| crystal | system | functional | remark | result |
|---|---|---|---|---|
| crystalline InGaZnO₄ (R3m) at a substitutional Sb doping level of 1.4×10²¹/cm³ (Zn-site fraction 11.1%) | Ga and Zn ordered into separate layers, periodic C_1h impurity centers in the neutral charge state, lattice vectors from r2SCAN before doping, SOC off | LAK on r2SCAN geometries | not checked against measurements | calculated band gap of the pristine host 1.981 eV |
| F-substituted 2H-MoSe₂ (P63/mmc, 2.08% of Se replaced, N_F = 6.7×10²⁰ cm⁻³) | bulk layered host, neutral dopants in periodic supercell geometry, lattice held at undoped r2SCAN+rVV10 values, site sym. m, w/o SOC | TASK on r2SCAN+rVV10 geometries | not checked against measurements | calculated band gap of the pristine host 1.223 eV |
| Hf-substituted 2H-WSe₂ (P63/mmc, 4.17% of W replaced, N_Hf = 6.7×10²⁰ cm⁻³) | bulk layered structure, periodically repeated neutral impurities, r2SCAN+rVV10 lattice of the pure host, spin-orbit coupling not included | HSE06 on r2SCAN+rVV10 geometries | not checked against measurements | calculated band gap of the pristine host 1.497 eV |
| GaP:C (F-43m, [C] = 1.5×10²¹ cm⁻³, 6.25% of the Ga sublattice) | neutral dopants in a periodic supercell, undoped r2SCAN lattice parameters, without SOC | TASK on r2SCAN geometries | not checked against measurements | calculated band gap of the pristine host 2.369 eV |
| Bi-doped GaN (P63mc, 1.39% of N sites substituted, 6.1×10²⁰ cm⁻³) | neutral dopants in a periodic supercell, undoped r2SCAN lattice parameters, without SOC | r2SCAN meta-GGA | not checked against measurements | calculated band gap of the pristine host 2.326 eV |
| heavily doped BP (F-43m) with 1.56% substitution of P by Ge ([Ge] = 6.7×10²⁰ cm⁻³) | neutral dopants in a periodic supercell, undoped r2SCAN lattice parameters, without SOC | r2SCAN meta-GGA | not checked against measurements | calculated band gap of the pristine host 1.412 eV |
| 2H-WSe2 (P63/mmc) with Te on 2.08% of the Se sites (6.7×10²⁰ cm⁻³) | bulk layered crystal, periodic array of neutral dopants, at the undoped r2SCAN+rVV10 lattice, no spin-orbit coupling | LAK on r2SCAN+rVV10 geometries | not checked against measurements | calculated band gap of the pristine host 1.201 eV; calculated eigenvalue gap between occupied and empty bands of the doped system on the k-mesh used 1.183 eV |
| 2H-MoTe2 (P63/mmc) with O on 6.25% of the Te sites (1.6×10²¹ cm⁻³) | bulk layered crystal, periodic array of neutral dopants, at the undoped r2SCAN+rVV10 lattice, no spin-orbit coupling | LAK on r2SCAN+rVV10 geometries | not checked against measurements | calculated band gap of the pristine host 0.941 eV |